Simulation summary

hydroxylated α-cristobalite SiO<sub>2</sub>(101) (single silanols, 4.9 OH/nm²), N atom (in C9H17N2O3Zr; bonded to 2 C and Zr; one of 2 alike) of the adsorbed product of the step O-Zr(C5H5)(NMe2)2* + O3 → O-Zr(NMe2)2(C5H5O3)* (earlier: ZrCp(NMe2)3 binds at O-H and loses NMe2 as HNMe2), surface concentration Γ = 0.61 nm⁻² / r2SCAN ΔSCF on r2SCAN+rVV10 geometries (remark: its lab check passed, but had no case like this; the product may have lower forms) / core-level N 1s binding energy (from the vacuum level of the adsorbate-free surface, calibrated to one measured line) 403.27 eV